* gas-phase protolysis Pt(CH2CHCH2)2 + CH3C(O)OH → Pt(CH2CHCH2)(CH3C(O)O) + CH3CHCH2: CCSD(T)//ωB97X-D3(BJ) (remark: the same calculation in ωB97M-V missed its lab check on transition metals' reaction enthalpies) Δ_rH(298 K) -7.1 kJ/mol